Simulation summary

We ran DFT (r2SCAN) on the (10-10) surface of Sc6Zr2N [P-3m1] and found that its work function φ is 3.6 eV.
When Sc3Ag4Al4 [Immm] is calculated with DFT (r2SCAN), the ΔE_f is -0.3 eV per atom.
When Y3In [P6_3/mmc] is calculated with r2SCAN+rVV10, the ΔE_f is -0.4 eV per atom.
We ran DFT (r2SCAN) on the (110) surface of chalcopyrite MgSiP2 [I-42d] and found that its E_surf is 0.9 J/m2.
We ran hybrid DFT (HSE06) on Rb2(N3)Br [P4/mbm] and found that its theoretical min. direct gap is 5.22 eV and its theoretical SOC-corrected band gap is 5.22 eV.
When ErVO3 [Pnma] is calculated with DFT (r2SCAN), the B_0 is 206 GPa.
When the (311) surface of HgIn2S4 thiospinel is calculated with r2SCAN+rVV10, the E_surf is 0.6 J/m2.
We ran r2SCAN+rVV10 on olivine-type LiCdAsO4 and found that its ΔE_f is -1.7 eV per atom.